{"compound": "CdNaRbO2(001) slab", "space_group": "C2/c, monoclinic", "system": "4.8-Å-thick slab", "method": "DFT (PBEsol)", "EA [eV]": 1.84}
{"compound": "Sn3CdSe4(110) slab", "space_group": "P4/mmm, tetragonal", "system": "8.8-Å-thick slab", "method": "hybrid DFT (HSE06)", "EA [eV]": 3.85}
{"compound": "NiPd3Se8", "space_group": "C2/m, monoclinic", "system": "ultrathin sheet, 1 layer thick", "method": "DFT (PBEsol)", "EA [eV]": 4.84}
{"compound": "ordered Si0.5Ge0.5(001) slab", "space_group": "C2/m, monoclinic", "system": "13.4 Å slab, dangling bonds saturated with H", "method": "optB88-vdW", "remark": "doubtful: the cell's symmetry or starting geometry may have kept it from a lower structure", "EA [eV]": 3.70}
{"compound": "CdGePAs(010) slab", "space_group": "Cc, monoclinic", "system": "8.2-Å-thick slab", "method": "DFT (r2SCAN)", "EA [eV]": 4.44}
{"compound": "TlLi2AsI6", "system": "(11-20) thin film, thickness ≈ 11 Å, indices referred to the ordered cell", "method": "hybrid DFT (HSE06)", "EA [eV]": 4.17}
{"compound": "SnPo(110) slab", "space_group": "F-43m, cubic", "system": "5.1-Å-thick slab", "method": "DFT (PBEsol)", "EA [eV]": 3.73}
{"compound": "KCsO(001) slab", "space_group": "C2/m, monoclinic", "system": "6.8-Å-thick slab", "method": "DFT (PBEsol)", "EA [eV]": 1.33}